interstitial N at the asymmetric 52.2° grain boundary (3 -4 0)/(2 -11 10) (Σ75) in bcc Mo, site ranked 76 of 147 from the most stable by a learned potential, 0.67 solute atoms per nm² | DFT-PBEsol (remark: not checked against measurements) | energy change on moving the solute from its most stable site in bulk Mo to this site (negative if bound) -0.93 eV
Nb(OEt)5 adsorbed on α-cristobalite SiO2(101) with 4.9 single silanols per nm², coverage 0.61 per nm², intact | r2SCAN+rVV10 | d_min(Nb_ads-O_surf) 2.38 Å | shortest donor-H-to-acceptor distance in O-H···O hydrogen bonds from the surface 1.55 Å | largest change in niobium-oxygen bond length on adsorption 0.095 Å | largest change in carbon-oxygen bond length on adsorption 0.027 Å
Si0.5Ge0.5(100)-(2×1) with the dangling bond of every dimer atom saturated by one H, surface Si atom (bonded to Si and 2 Ge, and to O of the adsorbate; 2.6 Å below the adsorbate-free surface's top heavy atom) beside reacted MoO2Cl2 (split into Cl2HMoO (with H from the slab, on Ge) and O (on Si)), coverage 0.82 per nm² | PBEsol ΔSCF on r2SCAN+rVV10 geometries (remark: its lab check passed, but had no case like this; one random arrangement of the alloy; other products may be lower) | Si 2p3/2 binding energy (referenced to the vacuum level of the adsorbate-free surface, calibrated to one measured line) 104.80 eV | Si 2p3/2 BE shift from the substrate signal 0.72 eV
aqueous-phase oxidation by the HO2⁻ anion of the Si–H bond in SiGe modeled as a Si(GeH3)F2–H cluster, 3 further explicit waters, etchant at 1 mol/L, multistep oxidation | LC-ωPBE-D3(BJ)/SMD//B3LYP-D4 (remark: this method missed its lab check) | ΔGRC relative to isolated reactants (T = 25 °C) 17.0 kJ mol⁻¹ | G(adduct intermediate) − G(separated reactants) at 25 °C -43.3 kJ mol⁻¹ | free energy of the second transition state (H–O bond forming, Si–H and O–O bonds breaking, hydrogen transfer) with respect to the isolated reactants at 25 °C 47.6 kJ mol⁻¹ | Gibbs free energy change from the separated reactants to the product complex at 25 °C -498.2 kJ mol⁻¹
zincblende aluminum phosphide [No. 216], W_Al, charge +1, 2 unpaired electrons | DFT-r2SCAN | diagonal element of the isotropic on-site force-constant matrix of W 18.8 eV/Å²
L12 TaRh3 [Pm-3m], r2SCAN structure | r2SCAN+SOC | G/A (ballistic) across (001) 0.755 ×10¹⁵ S/m² | G/A (ballistic) across (110) 0.726 ×10¹⁵ S/m² | G/A (ballistic) across (111) 0.740 ×10¹⁵ S/m²
HBr adsorbed on the hydroxylated α-Al2O3 (0001) surface (15.3 bridging OH nm⁻²), coverage 0.73 per nm², intact | RPA@PBEsol//r2SCAN+rVV10 (remark: not checked against measurements; at best metastable, as a reacted form is lower in r2SCAN+rVV10) | adsorption energy, defined as E(adsorbate/surface) − E(surface) − E(free adsorbate) -0.17 eV
InGaZnO4 with an amorphous structure, O atom (neighbours Ga at 1.86 Å (which has 4 O), Zn at 1.91 Å (4 O), Zn at 1.97 Å (4 O); 2.43 Å from the defect) at interstitial H (charge 0; as H on metal; nearest metals Zn at 1.8 Å, Zn at 2.7 Å, Ga at 3.0 Å, Ga at 3.3 Å and Ga at 3.3 Å) | HSE06 on r2SCAN geometries (remark: a learned potential made the glass; this form is never the stable one in HSE06) | integrated s spin density within the atom's PAW sphere 0.007 electrons | on-site p spin magnetisation within the PAW radius 0.090 electrons